Calculated properties

According to r2SCAN+rVV10, an N atom (bonded to 2 N, and to Ti of the surface) of intact adsorbed benzotriazole on bare (101) surface of anatase TiO₂ (areal coverage of 0.86 per square nanometer) has a shortest N–N bond length of 1.29 Å, a longest N–N bond of 1.35 Å, a length of the N-Ti bond to the substrate of 2.28 Å and a height h above the top non-H atom of the adsorbate-free slab of 1.4 Å.